crystal & system & functional & remark & result \\
\hline
substitutional Ru at the Al site of the Σ5 (310)[001] symmetric tilt grain boundary in CsCl-type RuAl & one antisite per 0.84 nm² of boundary area & DFT-PBEsol & not checked against measurements & segregation energy from a substitutional site in bulk RuAl (negative if bound) (most stable site) -0.72 eV \\
S substituting for Al at the coincidence interface of RuAl(110) with Ti(0001) & one solute atom per 1.26 nm², matched at 10:18 surface cells, rotated by 5.3°, Ti strained by -2.2% and -4.2% & RPBE & not checked against measurements; an idealized interface, with no sites tried inside the Ti & segregation energy from a substitutional site in bulk RuAl (negative if bound) (most stable site) -0.50 eV \\
Si in place of Al at the RuAl(110) / TiN(111) (N-terminated) coincidence interface & substitutional at the most loosely packed Al site, 1.64 nm² per solute, 13:21 supercell matching, rotation 11.3°, in-plane strain in TiN of 1.7% and -1.2% & DFT-r2SCAN & not checked against measurements; an idealized interface, with no sites tried inside the TiN & segregation energy from a substitutional site in bulk RuAl (negative if bound) 0.22 eV \\
phosphorus on Ru sites in the RuAl(110) / Si-terminated 3C-SiC(111) coincidence interface & solute occupying an Ru site 3.2 Å from the interface plane, one per 1.64 nm², surface cells matched 13:20, rotated by 16.1°, SiC strained 0.8% and -1.3% & DFT-r2SCAN & not checked against measurements; an idealized interface, with no sites tried inside the SiC; the host has moments that may be an artifact & segregation energy from a substitutional site in bulk RuAl (negative if bound) -0.64 eV \\